Simulation summary

OFR2 run on Ni3Ru5 in P-6m2, #187, silver-for-ruthenium substitution (Ag_Ru) (site 2 of 3), 20% Ag doping finished: D(E) averaged from about 0.4 eV below to about 0.4 eV above E_F = 1.257 states/eV per atom
PET-MAD-S 1.6 (machine-learned potential) run on Tl2CdGeS4 in I-42m finished: cell volume per atom = 25.2 Å³ per atom
r2SCAN+D3(BJ)-ATM run on Sb6Sc5Zr in C2/m, #12 finished: D(E) averaged from about 0.4 eV below to about 0.4 eV above E_F = 0.284 states/eV per atom
r2SCAN run on SrGe2O5 in P-1, neutral Sr vacancy, 48-atom cell finished: net spin magnetic moment per cell = 2 Bohr magnetons, largest on-site spin moment = 0.713 Bohr magnetons
HSE06 run on Cd3HgSe3Te in P3m1, neutral Se-on-Te antisite, 32-atom cell finished: computed width of the largest electronic gap close to E_F = 0.582 eV, computed E_gap (HOMO-LUMO) = 0.582 eV
HSE06 run on Ti3Ta2C4 in C2/m, Mo substituting for Ta, 1 in 6 (remark: doubtful: it includes the strain energy of another functional's geometry) finished: substitution energy = 0.97 eV
MS1 run on CdPbSeTe in R3m, #160, neutral tellurium antisite on the lead site (Te_Pb), 28-atom host supercell finished: computed width of the largest electronic gap close to E_F = 0.883 eV, computed E_gap (HOMO-LUMO) = 0.000 eV
HSE06 run on HfTa2Al2, (100) film, about 11 Å thick (on the ordered crystal's own axes) finished: vacuum work function = 4.12 eV
PBEsol run on YSc2In2N5 in C2/m finished: cell volume per atom = 12.4 Å³ per atom
HSE06 run on BiGaO3 in Cm, #8, neutral vacancy on the bismuth sublattice (V_Bi), pure-element reservoirs, 30-atom supercell finished: formation energy = 6.41 eV
TM run on HfTa3V8 in P3m1, #156, bismuth-for-tantalum substitution (Bi_Ta) (next to 4 Ta and 12 V), 16.7% Bi doping finished: D(E) averaged from about 0.4 eV below to about 0.4 eV above E_F = 1.226 states/eV per atom
HISS run on NbTaW2(110) in Fm-3m, #225, 11.3 Å slab finished: D(E) averaged from about 0.2 eV below to about 0.2 eV above E_F = 0.663 states/eV per atom
optB88-vdW run on C5NNb6 in P-31m, #162 finished: D(E) averaged from about 0.4 eV below to about 0.4 eV above E_F = 0.438 states/eV per atom
r2SCAN run on Al2NP in P3m1, #156, selenium-for-phosphorus substitution (Se_P) (site 2 of 2), 1 out of 8 finished: substitution energy = 0.43 eV
r2SCAN run on La3Pt3InGa2 in Amm2 finished: ρ = 10.30 g cm⁻³, mean distance to the closest neighbouring atom = 2.845 Å, cell parameter a = 4.167 Å, cell parameter along the b axis = 12.82 Å, c = 7.583 Å, mean separation ⟨d⟩ between gallium and its 12 closest neighbors = 3.131 Å
LDA run on MgPb3Se6Sn2 in P3m1, #156, neutral magnesium antisite on the tin site (Mg_Sn) (site 1 of 2), pure-element reservoirs, 36-atom supercell (remark: doubtful: it includes the strain energy of another functional's geometry) finished: formation energy = -1.34 eV
HSE06 run on Ba3Sr2Sb3 in P63/mcm, neutral Ba-on-Sr antisite, 32-atom cell finished: D(E) averaged from about 0.4 eV below to about 0.4 eV above E_F = 0.323 states/eV per atom
HSE06 run on CoSn4(010) in Ccce, #68, 23.0 Å slab finished: computed electronic band gap = 0.00 eV
MACE-MPA-0 (machine-learned potential) run on BaNaO6Ta2 in Cmmm, #65, neutral sodium antisite on the tantalum site (Na_Ta), pure-element reservoirs, 30-atom supercell finished: formation energy = 2.66 eV
HSE06 run on Al5Fe2Ti(100) in I4/mmm, #139, 5.9 Å slab finished: vacuum work function = 4.35 eV
r2SCAN run on Ni2Si4Ti3 in C2/m, #12 finished: D(E) averaged from about 0.4 eV below to about 0.4 eV above E_F = 0.489 states/eV per atom
BLYP run on In2Mg3Zn in P4/mmm, #123, neutral vacancy on the indium sublattice (V_In), 24-atom host supercell finished: D(E) averaged from about 0.4 eV below to about 0.4 eV above E_F = 0.401 states/eV per atom
HSE06 run on Cd2S2TeZn in Cm, #8 finished: cell volume per atom = 26.3 Å³ per atom
PBEsol run on MgSbZr in P4/nmm, #129 (remark: without LO-TO splitting) finished: highest-frequency Γ mode without LO–TO splitting = 253 cm⁻¹